Computed values

compound	system	functional	⟨Li–O⟩ [Å]	mean bridged Li-Li distance [Å]	⟨Li–N⟩ [Å]	shortest intermolecular hydrogen–hydrogen contact distance [Å]	shortest intermolecular C···H distance [Å]	shortest intermolecular carbon–carbon contact distance [Å]
solid Li2(hmds)2(C4H10O)2 (C4H10O has SMILES CCOCC)	molecular crystal in the P-4n2 structure, primitive cell of 2 formula units	rev-vdW-DF2	1.925	2.439	2.021	2.19	3.07	3.66